Computed values

Within r2SCAN, ScZn₂ (Imma) is found to have an average QTAIM charge of Sc of 1.54 e and an average QTAIM charge of Zn of -0.77 e.

Within r2SCAN+U, Ba₂CeFeO₆ (Fm-3m) is found to have an average QTAIM charge of Ba of 1.59 e, an average QTAIM charge of Ce of 2.29 e, an average QTAIM charge of Fe of 1.96 e and an average QTAIM charge of O of -1.24 e.